formula, case, functional, remark, stable charge across the gap of Si0.75Ge0.25 [e]
SiO₂ on Si₀.₇₅Ge₀.₂₅(110) strained to the silicon lattice, "Si dangling bond (backed by three Si, a centre of the Pb family) with added SH near the interface, 0.8 Å into the Si0.75Ge0.25 from interface 2", HSE06 hybrid DFT, one site in one model; shallow levels aren't counted; a lower structure may be missing, 0.00